Computed values

| compound | space group | theory | remark | E_form [eV/atom] |
|---|---|---|---|---|
| HfPtS₄ | C2/m | PET-MAD-S 1.6+D3(BJ) (machine-learned potential) | - | -1.18 |
| YPtP | P-6m2 | PET-MAD-S 1.6 (machine-learned potential) | - | -1.52 |
| Hf5Ru4Co | P4/mmm | PBEsol | - | -0.68 |
| ordered ZrSi₁.₂₅Ge₀.₇₅ | Cm | SevenNet-l3i5 (machine-learned potential) | - | -0.60 |
| ZnGa₂Te₄ | I-42m | LDA | doubtful: it includes the strain energy of another functional's geometry | -0.27 |
| Ca2MgAu | P4/mmm | r2SCAN+SOC | - | -0.46 |
| Ni3GeSi | P-6m2 | LDA | doubtful: it includes the strain energy of another functional's geometry | -0.47 |
| CoNiB2 | C2/m | PET-OMat-S (machine-learned potential) | - | -0.30 |
| IrRh₂In₄ | R-3m | MACE-MPA-0 (machine-learned potential) | - | -0.31 |
| ordered CaNi₂Al₁.₅Ga₀.₅ | C222 | r2SCAN | doubtful: it includes the strain energy of another functional's geometry | -0.40 |
| InGaS2 | C2/c | PET-OMAD-S (machine-learned potential) | - | -0.56 |
| TiSe₃ | P2₁/m | rev-vdW-DF2 | - | -0.86 |
| AgPtCuAl₅ | Cmcm | MACE-MPA-0 (machine-learned potential) | - | -0.25 |
| Cs₂SnBr₄I₂ | I4/mmm | HSE06 | - | -1.31 |
| W₃PN₂ | P-62c | vdW-DF2 | doubtful: it includes the strain energy of another functional's geometry | 0.10 |
| Ti₃Ru₄Al | I4/mmm | PBEsol | - | -0.78 |